Calculated properties

Fe substituting for Rh in WRh3 (space group P63/mmc) (1 in 18) was studied in HSE06 (remark: doubtful: the cells may be in different spin or electronic states, so their differences needn't come from the stated change), where its substitution energy equals 0.46 eV.

B2 BeCu(110) (9.4 Å thick film) was studied in r2SCAN+D4, where its mean density of states in a window of roughly ±0.2 eV centred on E<sub>F</sub> equals 0.252 states/eV per atom.

Within r2SCAN+D3(BJ)-ATM, Si substituting for As (site 1 of 2) in Ga2Al2PAs3 (space group Fmm2) (1 in 12) is found to have a calculated width of the largest electronic gap close to E<sub>F</sub> of 1.387 eV and a calculated HOMO-LUMO gap of 0.000 eV.

Pt<sub>6</sub>Ni<sub>2</sub>Al(100) (space group C2/m) (8.1 Å thick film) was studied in N12 (remark: doubtful: it includes the strain energy of another functional's geometry), where its surface energy equals 2.23 J m⁻².

In<sub>3</sub>Al<sub>2</sub>P<sub>3</sub>Sb<sub>2</sub> (space group Cm) was studied in r²SCAN, where its volume equals 26.8 Å3/atom.

A neutral S vacancy (site 4 of 7) in Hf3ZrS7Se (space group Pm) (24-atom cell) was studied in r2SCAN+D3(BJ) (remark: doubtful: the moment doesn't fit the electron count, so bands are partly filled on this k-mesh), where its calculated width of the largest electronic gap close to E<sub>F</sub> equals 0.300 eV and its calculated HOMO-LUMO gap equals 0.000 eV.

A neutral W-on-Ru antisite (site 1 of 4) in Ta2WRu9 (space group P4/mmm) (48-atom cell) was studied in r2SCAN+SOC, where its mean density of states in a window of roughly ±0.4 eV centred on E<sub>F</sub> equals 0.982 states/eV per atom.

Ga<sub>7</sub>AlN<sub>8</sub> (space group P3m1) was studied in DD-RSH-CAM, where its calculated width of the largest electronic gap close to E<sub>F</sub> equals 3.932 eV and its calculated HOMO-LUMO gap equals 3.932 eV.

Within r2SCAN+SOC, Re at the Si position (Re<sub>Si</sub>) in C54 TiSi<sub>2</sub> (space group Fddd) (site fraction 1/24) (remark: doubtful: it includes the strain energy of another functional's geometry) is found to have a substitution energy of 1.59 eV.

Within PBEsol+D3, InSiTe3 (space group P-31m) is found to have a calculated minimum vertical band gap of 0.639 eV.

Ta<sub>4</sub>Mo<sub>5</sub> (space group I4/mmm) was studied in HSE06 (remark: doubtful: it includes the strain energy of another functional's geometry), where its E<sub>form</sub> equals -0.13 eV/atom.

Ni at the Mg position (Ni<sub>Mg</sub>) in MgAl<sub>2</sub>O<sub>4</sub> (space group Cmcm) (site fraction 1/6) was studied in r²SCAN, where its total magnetic moment per cell equals 2 Bohr magnetons and its highest spin magnetic moment among all atomic sites equals 1.651 Bohr magnetons.

Within SCAN, SbPS<sub>4</sub> (space group C222<sub>1</sub>) is found to have a hole effective mass (harmonic mean over directions) of 0.953 m₀.

Within PET-OMat-S (machine-learned potential), In at the Sn position (In<sub>Sn</sub>) in La<sub>9</sub>AlSn<sub>2</sub> (space group P4/mmm) (site fraction 1/4) is found to have a substitution energy of 0.71 eV.

Within GGA-PBEsol, FePt<sub>4</sub>Pd(110) (space group P4/mmm) (5.8 Å thick film) is found to have a mean nearest-neighbor separation of 2.642 Å, a slab thickness between the outermost nuclei of 3.979 Å and a separation of the closest pair of atoms of 2.558 Å.

Within rev-vdW-DF2, P at the Cu position (P<sub>Cu</sub>) in Cu<sub>3</sub>AsS<sub>4</sub> (space group P-43m) (site fraction 1/12) (remark: doubtful: it includes the strain energy of another functional's geometry) is found to have a substitution energy of 0.94 eV.

MoRh2Co (space group I4/mmm) was studied in GGA-PBEsol (remark: without LO-TO splitting), where its highest Γ-point phonon frequency equals 231 cm⁻¹.

Within optPBE-vdW, In<sub>3</sub>AlAs<sub>4</sub>(11-20) (space group P3m1) (6.3 Å thick film) is found to have an ionization potential (IP) of 5.43 eV.

Al at the Pt position (Al<sub>Pt</sub>) in LuPtAs (space group P6<sub>3</sub>/mmc) (site fraction 1/12) was studied in GGA-PBEsol, where its mean density of states in a window of roughly ±0.4 eV centred on E<sub>F</sub> equals 0.292 states/eV per atom.

Within r²SCAN, CuAl<sub>2</sub>Se<sub>4</sub>(101) (space group I-42m) (4.8 Å thick film) is found to have a surface energy of 0.51 J m⁻².

A sheet of SnB2O3F2 (space group P31m) (1 layer) was studied in HSE06 (remark: doubtful), where its E<sub>vac</sub> − E<sub>CBM</sub> equals 6.25 eV.

A neutral vacancy on the La sublattice (V<sub>La</sub>) in CaLa<sub>2</sub>SbN (space group P4/mmm) (30-atom supercell, referenced to the pure elements) was studied in r²SCAN, where its E<sub>form</sub> equals 0.38 eV.

ZrTaC (space group C2/m) was studied in PET-MAD-S 1.6 (machine-learned potential) (remark: without LO-TO splitting), where its highest Γ-point phonon frequency equals 639 cm⁻¹.

Within HSE12, PbRuO<sub>3</sub> (space group P2<sub>1</sub>/m) is found to have a calculated band-gap energy of 1.37 eV.

Within MS0, Cl at the C position (Cl<sub>C</sub>) in MgHf<sub>2</sub>C (space group R3m) (site fraction 1/7) is found to have a mean density of states in a window of roughly ±0.4 eV centred on E<sub>F</sub> of 0.570 states/eV per atom.

Cd substituting for Pd in SrPdIn (space group Pnma) (1 in 8) was studied in SOGGA11 (remark: doubtful: it includes the strain energy of another functional's geometry), where its substitution energy equals 0.80 eV.

Within HSE06, Fe at the Ru position (Fe<sub>Ru</sub>) in PdRuF<sub>6</sub> (space group R-3) (site fraction 1/4) (remark: doubtful: the cell isn't fully relaxed) is found to have a mean density of states in a window of roughly ±0.4 eV centred on E<sub>F</sub> of 0.126 states/eV per atom, a spin polarization near the Fermi level of -99.11 %, a total magnetic moment per cell of 10 Bohr magnetons and a highest spin magnetic moment among all atomic sites of 4.251 Bohr magnetons.

Cl at the S position (Cl<sub>S</sub>) (site 2 of 3) in Sc<sub>5</sub>GeS<sub>5</sub> (space group C2/m) (site fraction 1/20) was studied in SevenNet-0 (machine-learned potential), where its substitution energy equals 0.33 eV.

RaAg<sub>2</sub>SiSe<sub>4</sub>(001) (space group I222) (12.5 Å thick film) was studied in HLE16, where its E<sub>vac</sub> − E<sub>CBM</sub> equals 4.07 eV.

Within PET-OMAD-S (machine-learned potential), Nb<sub>6</sub>WRh (space group I4/mmm) is found to have a volume of 16.8 Å3/atom.

Se substituting for N in Hf3AlN (space group Cmcm) (1 in 6) was studied in r²SCAN (remark: doubtful), where its substitution energy equals 3.17 eV.

Hg<sub>4</sub>ZnSe<sub>2</sub>Te<sub>3</sub> (space group R3m) was studied in r2SCAN+rVV10, where its calculated band-gap energy equals 0.00 eV.